First-principles data

Task: estimate the r²SCAN+rVV10 result for CSe$_{2}$ (carbon diselenide) (space group No. 205) (at p = 4 GPa).
Answer: density 4.048 g/cm3, mean nearest-neighbour distance 1.687 angstrom and shortest interatomic distance involving C 1.687 angstrom

Q: What does SevenNet-l3i5 (machine-learned potential) give for Rb$_{2}$TiBr$_{5}$ (space group No. 123)?
A: The bulk modulus K is 10 GPa.